Simulation summary

Within DFT-r2SCAN, Y4N3 (R-3m) is found to have a formation energy of -1.7 eV/atom.